Calculated properties

r2SCAN run on thallium palladium mercury chloride (Tl2PdHgCl6) in C2/m, monoclinic finished: volume = 29 Å³/atom
r2SCAN run on Sr2CN2O in R-3m, rhombohedral finished: formation energy = -1.7 eV/atom
TASK run on Mg2BeHg3Te6 in P3m1 finished: calculated smallest direct gap = 0.643 eV
HSE06+D3(BJ) run on tantalum zirconium sulfide (TaZr2S6) in P-3m1, trigonal, in the TaZr2Se6 lattice finished: density of states within about 0.2 eV of the Fermi level = 0.246 states/eV per atom
PBEsol+SOC run on intermetallic RuNiCu in P3m1, trigonal finished: density of states within about 0.2 eV of the Fermi level = 1.121 states/eV per atom
DD-r2SCANH run on Zn4SSeTe2 in Cm, -3% uniaxial strain along [010] finished: calculated smallest direct gap = 1.487 eV
MACE-MPA-0 (machine-learned potential) run on silver oxide (Ag2O3) in Fdd2, orthorhombic, biaxial ε∥ = -2%, (100) plane (remark: without LO-TO splitting) finished: highest zone-center phonon frequency = 494 cm-1
HISS+SOC run on intermetallic VPd in P4/mmm, tetragonal finished: bulk modulus = 197 GPa
EAM (force field) run on PdCu2 in C2/m, at 2 GPa finished: volume = 13 Å³/atom
LDA run on In4AlAs4Sb in R3m finished: formation energy = -0.2 eV/atom
optB86b-vdW run on intermetallic Sr2Cu2In in Immm, orthorhombic (remark: doubtful: it includes the strain energy of another functional's geometry) finished: formation energy = -0.2 eV/atom
r2SCAN run on strontium nickel copper antimonide (Sr2NiCuSb2) in P-6m2, hexagonal, biaxial ε∥ = -1.2%, (0001) plane finished: lowest optical phonon at the zone centre (negative if imaginary) = 63.08 cm⁻¹
r2SCAN run on PbSn4SeTe4 in I4mm, +1% biaxial strain in the (100) plane finished: volume = 33 Å³/atom
BEEF-vdW run on intermetallic Ta2W3Nb2 in R-3m, rhombohedral finished: density of states within about 0.2 eV of the Fermi level = 0.899 states/eV per atom
r2SCAN+rVV10 run on rhenium titanium molybdenum telluride (ReTiMo2Te8) in Pmm2, orthorhombic finished: density = 7.737 g/cm³, mean distance to the nearest neighbour = 2.715 Å, lattice constant a = 3.595 Å, lattice constant b = 13.85 Å, lattice constant c = 6.239 Å, mean distance from the Re site to its 6 nearest neighbours = 2.699 Å
HSE06 run on silver copper indium telluride (AgCuIn2Te4) in I-42m, tetragonal finished: calculated smallest direct gap = 0.682 eV, hole mass (harmonic mean over directions) = 0.170 m_e